Calculated properties

At the r2SCAN with HSE06 band edges level, interstitial N in Ba3P6O6N8 (P-3) (remark: further charges may be stable) shows a zero phonon line (electron capture at charge -2) of 3.80 eV, a relaxation energy (electron capture at charge -2) of 0.95 eV, a mean phonon energy (electron capture at charge -2) of 89 meV, a lower bound on the Huang Rhys factor (electron capture at charge -2) of 10.7, a classical barrier to nonradiative capture (electron capture at charge -2) of 2.12 eV and an emission peak if radiative (electron capture at charge -2) of 2.84 eV.
At the r2SCAN with HSE06 band edges level, an indium-on-cadmium substitution in rhombohedral Rb2Cd(SeO3)2 (R-3m) shows a zero phonon line (hole capture at charge -1) of 3.55 eV, a relaxation energy (hole capture at charge -1) of 1.58 eV, a mean phonon energy (hole capture at charge -1) of 36 meV, a lower bound on the Huang Rhys factor (hole capture at charge -1) of 43.2, a classical barrier to nonradiative capture (hole capture at charge -1) of 0.61 eV and an emission peak if radiative (hole capture at charge -1) of 1.97 eV.
According to r2SCAN with HSE06 band edges, a magnesium-on-lanthanum substitution in tetragonal lanthanum palladium oxide La2Pd2O5 (P42/m) (remark: further charges may be stable) has a zero phonon line (electron capture at charge 0) of 2.36 eV, a relaxation energy (electron capture at charge 0) of 0.35 eV, a mean phonon energy (electron capture at charge 0) of 33 meV, a lower bound on the Huang Rhys factor (electron capture at charge 0) of 10.6, a classical barrier to nonradiative capture (electron capture at charge 0) of 2.85 eV and an emission peak if radiative (electron capture at charge 0) of 2.01 eV.
At the r2SCAN with HSE06 band edges level, interstitial zirconium in orthorhombic zirconium tungsten phosphate (Pbcn) (remark: further charges may be stable) shows a zero phonon line (hole capture at charge +3) of 3.23 eV, a relaxation energy (hole capture at charge +3) of 1.10 eV, a mean phonon energy (hole capture at charge +3) of 74 meV, a lower bound on the Huang Rhys factor (hole capture at charge +3) of 15.0, a classical barrier to nonradiative capture (hole capture at charge +3) of 1.02 eV and an emission peak if radiative (hole capture at charge +3) of 2.13 eV.
According to r2SCAN with HSE06 band edges, N on O's site in baddeleyite-type TiO2 (P21/c) (site 4e at 0.05 0.74 0.54) (remark: further charges may be stable) has a zero phonon line (electron capture at charge 0) of 2.64 eV, a relaxation energy (electron capture at charge 0) of 1.01 eV, a mean phonon energy (electron capture at charge 0) of 57 meV, a lower bound on the Huang Rhys factor (electron capture at charge 0) of 17.8, a classical barrier to nonradiative capture (electron capture at charge 0) of 0.65 eV and an emission peak if radiative (electron capture at charge 0) of 1.62 eV.
According to r2SCAN with HSE06 band edges, a zinc-on-silicon substitution in orthorhombic disilicon dinitride oxide (Cmc21) has a zero phonon line (electron capture at charge -1) of 4.03 eV, a relaxation energy (electron capture at charge -1) of 0.87 eV, a mean phonon energy (electron capture at charge -1) of 99 meV, a lower bound on the Huang Rhys factor (electron capture at charge -1) of 8.8, a classical barrier to nonradiative capture (electron capture at charge -1) of 2.86 eV and an emission peak if radiative (electron capture at charge -1) of 3.16 eV.
According to r2SCAN with HSE06 band edges, Tb on Ge's site in Ge(SeO3)2 (P21/c) has a zero phonon line (electron capture at charge 0) of 4.50 eV, a relaxation energy (electron capture at charge 0) of 1.14 eV, a mean phonon energy (electron capture at charge 0) of 60 meV, a classical barrier to nonradiative capture (electron capture at charge 0) of 2.47 eV, an emission peak if radiative (electron capture at charge 0) of 3.36 eV and an emission width at 300 K (electron capture at charge 0) of 0.68 eV.
According to HSE06, a zinc antisite on the aluminum site in zinc aluminate spinel (Fd-3m) (remark: further charges may be stable) has a zero phonon line (electron capture at charge 0) of 4.92 eV, a relaxation energy (electron capture at charge 0) of 0.76 eV, a mean phonon energy (electron capture at charge 0) of 79 meV, a lower bound on the Huang Rhys factor (electron capture at charge 0) of 9.7, a classical barrier to nonradiative capture (electron capture at charge 0) of 5.66 eV and an emission peak if radiative (electron capture at charge 0) of 4.16 eV.